RPBE against the same structure run on lanthanum metaborate (space group C2/c), compare: structure finished: energy in RPBE above the lower structure in its try's report = -43 meV per atom
RPBE against the same structure run on rhodium monotelluride (space group P63/mmc), compare: structure finished: energy in RPBE above the lower structure in its try's report = 56 meV per atom
RPBE against the same structure run on lutetium pyrogermanate (space group P41212), compare: structure finished: energy in RPBE above the lower structure in its try's report = -37 meV per atom